DFT results

a-GaZnO (Ga:Zn = 2:1), O atom (bonded to 1 Ga and 2 Zn at 1.86 to 2.00 Å), quenched sample no. 3, free of defects by HSE06 on r²SCAN geometries (remark: such values missed their lab check; a learned potential made the glass) → ¹⁷O quadrupole coupling constant (C_Q) 4.47 MHz
β-Si$_{3}$N$_{4}$(10$\bar{1}$0) (4.5 NH$_{2}$/nm², 4.5 NH/nm²), O atom (bonded to Si of the surface; accepting 2 H bonds from N) of reacted O2 (split into O (on Si) and H2NO (with NH2 from the slab, with no bond to the surface)), 0.76 nm⁻² coverage by r²SCAN+rVV10 (remark: other products may be lower) → adsorbate–surface O–Si bond length 1.62 angstrom, closest H···acceptor contact distance in hydrogen bonds received from N–H groups 1.97 angstrom, vertical offset Δz from the highest non-H atom of the pre-adsorption surface -0.1 angstrom
Ta_Al in NiAl(100) (Al termination, depth 2.9 Å) by BEEF-vdW on rescaled rev-vdW-DF2 geometries (remark: the same calculation in rev-vdW-DF2 missed its lab check on pure metals) → E$_{seg}$ (vs. equivalent site 5.7 Å deep, negative when this site is preferred) -0.19 eV
CoSi [P213], He trapped at a vacancy of Si, He next to 7 Co and 6 Si, including the vacancy's formation, He taken from He gas, removed Si referred to the pure element by RPBE on rescaled r²SCAN geometries (remark: not checked against measurements) → dissolution energy neglecting zero-point vibrations 4.58 eV, solution energy including r2SCAN zero-point energy 4.68 eV
reaction Co(Me-amd)2(g) + 6 SiH2Cl2(g) → CoSi2(s) + 4 SiHCl3(g) + 2 C2H2(g) + 4 HCN(g) + 9 H2(g), Me-amd: N,N'-dimethylacetamidinate by ωB97M-V with measured sublimation enthalpies and rev-vdW-DF2's formation energy of the solid (remark: this method missed its lab check) → heat of reaction at 298 K (ΔH) 7.43 eV
aqueous conversion of [Zr(C6H5O7)(H2O)5]⁺ (square antiprismatic, singlet, ligand bound by 1 alcohol O and 2 carboxyl O, protonated at carboxyl O) to [Zr(C6H5O7)(H2O)4]⁺ (capped trigonal prismatic, singlet, ligand bound by 1 alcohol O and 2 carboxyl O, protonated at carboxyl O), balanced by liquid water; ligand, in any protonation state: citrate by r²SCAN-D4/SMD//B3LYP-D4 with no outer waters (remark: not checked against measurements) → standard ΔG at 25 °C 8.5 kJ/mol
non-crystalline In–Ga–Zn oxide with [In]:[Ga]:[Zn] = 5:1:3, O atom (bonded to 1 Ga and 3 Zn; 2.88 Å from the defect) at an O vacancy holding one H (charge +1; as H on metal; the missing O was bonded to 1 In, 1 Ga and 1 Zn; nearest metals Ga at 1.7 Å, Zn at 1.8 Å, In at 2.3 Å, Zn at 3.4 Å and In at 3.5 Å) by DFT (r2SCAN) (remark: not checked against measurements; a learned potential made the glass; without the cell's charged background, about 0.2 eV higher per unit of positive charge; with the core hole its sign may differ) → initial-state ΔBE(O 1s) vs. the O mean in the defect-free film 0.54 eV, ΔE$_{B}$(O 1s, initial state) with respect to the same site in the defect-free cell 0.20 eV
Al$_{2}$O$_{3}$ (amorphous, 7.2 surface OH per nm²), Ru atom (in a molecule with no bond to the surface; bonded to 10 C) of intact adsorbed RuCp2, 0.90 nm⁻² coverage by PBEsol ΔSCF on r²SCAN+rVV10 geometries (remark: not checked against measurements; one small patch, and a learned potential made the glass; the surface is metastable, as it has a lower form; less sure for a transition metal in a compound) → core-level Ru 3d5/2 binding-energy shift (relative to Ru bonded to 10 C in gaseous RuCp2) -0.58 eV
near-interface interstitial H atom in the Al$_{2}$O$_{3}$-on-Al$_{0.25}$Ga$_{0.75}$N(0001) stack, amorphous Al$_{2}$O$_{3}$ side of interface 1, 5.1 Å in, Al$_{0.25}$Ga$_{0.75}$N Ga face (0001), bonds to 1 O when q = +1, to 2 Al when q = -1 by DFT (r2SCAN) (remark: one site in one model; shallow levels aren't counted; its depth differs with its charge) → stable charge state at the VBM of Al$_{0.25}$Ga$_{0.75}$N 1 e, thermodynamically stable charge state at E$_{F}$ = E$_{CBM}$ in Al$_{0.25}$Ga$_{0.75}$N -1 e
adsorbate-free ZnO(10$\bar{1}$0) (wurtzite), recoil ejection of Zn from the surface, momentum imparted along the outward normal to Zn lying 0.34 Å below the uppermost atom and held to the surface by 3 Zn-O bonds, 1.34 nm² surface cell at 0 K by PBEsol on r²SCAN geometries (remark: not checked against measurements) → single-point removal energy of neutral Zn with no geometry optimization 6.28 eV
wurtzite GaN, pair made of gallium-site manganese and gallium-site scandium, charge +1, spin 3/2, about Cs symmetry, nucleus: Ga with 4 N at 1.92 to 1.97 Å, 3.24 Å from the atom with the most spin, mean of 2 alike by DD-PBE0 on HSE06 geometries (remark: the isotropic part lacks core polarization) → gallium-69 contact hyperfine constant 19.3 MHz, ⁶⁹Ga anisotropic hyperfine parameter b (A∥ = a + 2b) 1.72 MHz
a-GaZnO (Ga:Zn = 1:5), O atom (bonded to 4 Zn; 2.59 Å from the defect) at an O vacancy with one H 2.3 Å away (charge -1; as H on metal; the missing O was bonded to 1 Ga and 3 Zn; the metals nearest to the vacant site are Zn at 1.3 Å, Ga at 1.5 Å, Zn at 2.0 Å, Zn at 2.4 Å and Zn at 3.5 Å) by DFT (r2SCAN) (remark: such values missed their lab check; a learned potential made the glass; metals trap two of the electrons, and in HSE06 such forms are almost never as stable as charge +1) → ¹⁷O quadrupole coupling constant (C_Q) 2.98 MHz, η (EFG) 0.33